First-principles data

amorphous indium gallium oxide with an atomic In:Ga ratio of 1:5, O atom (of a hydroxyl; neighbours Ga at 1.97 Å (which has 6 O), In at 2.21 Å (5 O), In at 2.63 Å (5 O); H at 0.992 Å; 0.99 Å from the defect) at interstitial H (charge -1; as a hydroxyl; nearest metals Ga at 2.4 Å, Ga at 2.4 Å, In at 2.5 Å, In at 2.6 Å and Ga at 3.0 Å) by LAK on r2SCAN geometries (remark: such values missed their lab check; a learned potential made the glass; metals trap two of the electrons, and in HSE06 such forms are almost never as stable as charge +1) → C_Q(¹⁷O) -4.32 MHz, quadrupolar asymmetry 0.40
β-Si3N4(0001) with 6.0 NH2 and 6.0 NH per nm², cell's unreacted N-H bonds (16, held in place) around the step N-HfCl3* + NH3 → N-HfCl2(NH2)* + HCl (earlier: HfCl4 binds at N-H and loses Cl as HCl), 1.5 nm² cell by PBEsol Born charges (remark: not checked against measurements; the product may have lower forms; rough, from few k-points) → total stretching-mode intensity IIR after the reaction step (surface-normal field) 108 km/mol